{"compound": "Na₃In₂CoO₆ (010)", "space_group": "C2/m", "system": "slab thickness = 4.7 Å", "method": "HSE06", "electron affinity (EA) [eV]": 2.86}
{"compound": "CuAgBr2", "space_group": "R3m", "method": "PBEsol", "lattice constant a [Å]": 4.053, "c-axis lattice parameter [Å]": 21.00, "density ρ [g/cm3]": 5.523, "mean nearest-neighbour distance [Å]": 2.468, "closest atom–atom distance [Å]": 2.410}
{"compound": "Sb₂TeSe₂", "system": "isolated sheet", "method": "PBE+D3", "ionization energy [eV]": 5.14}
{"compound": "Pb5S3Se2", "space_group": "Immm", "system": "(010) surface, 9.2 Å film", "method": "PBE", "surface energy [J m⁻²]": 0.21}